ZnF2(110), reaction Zn* + F* + HCOOH(g) → Zn(HCOO)* + HF(g) at a top Zn atom (originally bonded to 5 F), 1.65 nm² cell by HSE06-D3(BJ)//r²SCAN+rVV10 (remark: not checked against measurements) → reaction energy ΔE for taking up the ligand -0.54 eV
an isolated pair of neutral Cl and Te atoms, lowest electronic state found, spin-unrestricted by scalar-relativistic r²SCAN → ⟨S²⟩ at 0.25 Å 0.75, ⟨S²⟩ at 0.3 Å 3.75, ⟨S²⟩ at 0.35 Å 0.75, ⟨S²⟩ at 0.4 Å 0.75, ⟨S²⟩ at 0.45 Å 0.76, ⟨S²⟩ at 0.5 Å 3.76
orthorhombic HfO2 (space group Pbca, antipolar), polar-phase (001) in-plane lattice, ε∥ = +2%, this phase in its lowest-energy epitaxial orientation by DFT (r2SCAN) (remark: not checked against measurements) → shortest edge length of the pseudo-cubic unit cell 4.931 Å, bpc (apc ≤ bpc ≤ cpc) 5.130 Å, longest edge of the pseudocubic cell 5.352 Å
surface reaction CH3CHCH_ads → CH3CCH_ads + H_ads on single-crystal W(110) by RPBE//rev-vdW-DF2 (remark: the saddle is mainly another motion than the bond's breaking) → barrier height from the adsorbed reactant to the transition state 0.05 eV
diamond cubic elemental silicon, Va_Si-Va_Si pair, spin-polarized, total moment 1 μB at charge state +1 and 0 μB at charge state 0 by DFT (r2SCAN) (remark: may be a broken-symmetry spin state; this method missed its lab check) → (+/0) defect level above the top of the valence band 0.04 eV, (+/0) defect level below the bottom of the conduction band 0.73 eV
ZB indium(III) arsenide, point defect Ca_In by r²SCAN+rVV10 → nearest-neighbour distance dNN of Ca (neighbour: As), charge 0 2.78 Å, displacement of Ca from the lattice site in charge state 0 0.65 Å, nearest-neighbour distance dNN of Ca (neighbour: As), charge -1 2.74 Å, displacement of Ca from the lattice site in charge state -1 0.24 Å
amorphous InGaO_x (In/Ga = 1/1), In atom (neighbours O at 2.04, 2.16, 2.16 and 2.17 Å; nearest metal Ga at 3.41 Å; 2.03 Å from the defect) at an O vacancy (charge +1; the missing O was bonded to 3 In; nearest metals In at 2.0 Å, In at 2.0 Å, In at 2.4 Å, Ga at 3.2 Å and In at 3.5 Å) by LAK on r²SCAN geometries (remark: a learned potential made the glass; this form is never the stable one in HSE06) → s-orbital spin population in the atom's PAW sphere 0.047 electrons, p-electron spin moment of the atom within its PAW sphere 0.027 electrons, spin-up minus spin-down d occupation in the atom's PAW sphere 0.006 electrons
interstitial Cu atom in OSG (SiCOH) with two methyl groups per three Si atoms, cell average, taking the minimum-energy configuration from each cell by PBEsol on r²SCAN geometries (remark: not checked against measurements; the glass is a bond-switching model) → (+/-) defect level above the top of the valence band 3.70 eV